PET-MAD-S 1.6 (machine-learned potential) run on SnZn3RhLa3Ge (space group P-6) finished: transverse wave speed c_T in a polycrystalline solid = 2.115 km/s, Debye temperature from elastic wave velocities = 246.4 K
PET-OMAD-S (machine-learned potential) run on lanthanum yttrium gallium selenide (La2Y3GaSe4) (space group Cm) finished: transverse wave speed c_T in a polycrystalline solid = 2.187 km/s, Debye temperature from elastic wave velocities = 248.1 K
MACE-MPA-0 (machine-learned potential) run on Sr4Ni4SbAs3N2 (space group P1) finished: transverse wave speed c_T in a polycrystalline solid = 1.867 km/s, Debye temperature from elastic wave velocities = 229.9 K
PBEsol run on Co-Cu compound Co2Cu5 (space group I4/mmm) finished: transverse wave speed c_T in a polycrystalline solid = 2.805 km/s, Debye temperature from elastic wave velocities = 419.9 K
MACE-MPA-0 (machine-learned potential) run on La-Ni-Pd-Zn compound La4NiPd3Zn2 (space group Cm) finished: transverse wave speed c_T in a polycrystalline solid = 1.480 km/s, Debye temperature from elastic wave velocities = 175.6 K
MACE-MPA-0 (machine-learned potential) run on V-Cr-Mo compound VCr5Mo (space group P2_1/m) finished: transverse wave speed c_T in a polycrystalline solid = 3.627 km/s, Debye temperature from elastic wave velocities = 519.0 K
PET-MAD-S 1.6 (machine-learned potential) run on Mg6SeS2Te3 (space group P31m) finished: transverse wave speed c_T in a polycrystalline solid = 2.272 km/s, Debye temperature from elastic wave velocities = 248.4 K
CHGNet 0.3.0 (machine-learned potential) run on ordered CaFeO2Br0.5Cl0.5 (space group Cm) finished: transverse wave speed c_T in a polycrystalline solid = 2.293 km/s, Debye temperature from elastic wave velocities = 295.2 K
PBEsol run on Ca3PbGe2O8 (space group C2) finished: transverse wave speed c_T in a polycrystalline solid = 2.624 km/s, Debye temperature from elastic wave velocities = 360.6 K
SevenNet-0 (machine-learned potential) run on Rh3CoY2B4C2 (space group C222) finished: transverse wave speed c_T in a polycrystalline solid = 2.244 km/s, Debye temperature from elastic wave velocities = 330.4 K
MACE-MPA-0 (machine-learned potential) run on BiGaTi3Zr3Sb (space group P-6) finished: transverse wave speed c_T in a polycrystalline solid = 2.875 km/s, Debye temperature from elastic wave velocities = 349.2 K
PBEsol run on ordered Cd0.8Zn0.2Te (space group Cm) finished: transverse wave speed c_T in a polycrystalline solid = 1.635 km/s, Debye temperature from elastic wave velocities = 170.7 K
PET-OMAD-S (machine-learned potential) run on silver palladium zinc silicide (AgPd3Zn2Si4) (space group C2) finished: transverse wave speed c_T in a polycrystalline solid = 2.448 km/s, Debye temperature from elastic wave velocities = 324.3 K
PET-OMAD-S (machine-learned potential) run on palladium copper silver antimonide (Pd6Cu3AgSb2) (space group Cm) finished: transverse wave speed c_T in a polycrystalline solid = 2.069 km/s, Debye temperature from elastic wave velocities = 281.6 K
PBEsol run on AlScAgLiSe4 (space group I-4) finished: transverse wave speed c_T in a polycrystalline solid = 1.569 km/s, Debye temperature from elastic wave velocities = 181.3 K
PBEsol run on Co2Cs4SeS3F2 (space group Cm) finished: transverse wave speed c_T in a polycrystalline solid = 2.306 km/s, Debye temperature from elastic wave velocities = 274.1 K
PET-OMat-S (machine-learned potential) run on GaAlCuPt4La (space group P2/m) finished: transverse wave speed c_T in a polycrystalline solid = 1.717 km/s, Debye temperature from elastic wave velocities = 221.0 K
r²SCAN run on Rh4Ni (space group R-3m) finished: transverse wave speed c_T in a polycrystalline solid = 3.527 km/s, Debye temperature from elastic wave velocities = 493.8 K
PBEsol run on ordered Ga0.5Al0.5As0.5Sb0.5 (space group Pmc2_1) finished: transverse wave speed c_T in a polycrystalline solid = 2.660 km/s, Debye temperature from elastic wave velocities = 298.3 K
PET-MAD-S 1.6 (machine-learned potential) run on Pd2As3N (space group P2_1) finished: transverse wave speed c_T in a polycrystalline solid = 2.523 km/s, Debye temperature from elastic wave velocities = 331.2 K
PET-OMat-S (machine-learned potential) run on PbSn2NbTi2Zr3 (space group Amm2) finished: transverse wave speed c_T in a polycrystalline solid = 2.321 km/s, Debye temperature from elastic wave velocities = 278.8 K
PET-OMat-S (machine-learned potential) run on Ni-Pd-Al-Pb compound NiPd3Al4Pb4 (space group P-43m) finished: transverse wave speed c_T in a polycrystalline solid = 1.366 km/s, Debye temperature from elastic wave velocities = 167.2 K
MEAM (force field) run on Mn-Co-Ni compound Mn2CoNi12 (space group C2/m) finished: transverse wave speed c_T in a polycrystalline solid = 3.080 km/s, Debye temperature from elastic wave velocities = 459.3 K
PBEsol run on Mg-Sc-Zr compound MgScZr2 (space group Pmm2) finished: transverse wave speed c_T in a polycrystalline solid = 2.688 km/s, Debye temperature from elastic wave velocities = 316.3 K